Formula	Method	Si-L bond length in the reactant (L = leaving ligand, bound through Cl) [Å]	Σ(Wiberg-Mayer bond orders) to the leaving ligand	Relaxed force constant of the cleaved bond, before cleavage [N/m]	Bader charge of the leaving ligand in the reactant [e]	De to unrelaxed fragments [kJ mol⁻¹]
gas-phase reaction Si(nPr)Cl3 → Si(nPr)Cl2 + Cl	PBE0-D3(BJ)	2.042	0.89	283	-0.76	465
gas-phase reaction SiF3Cl → SiF3 + Cl	PBE0-D3(BJ)	2.000	0.97	347	-0.74	486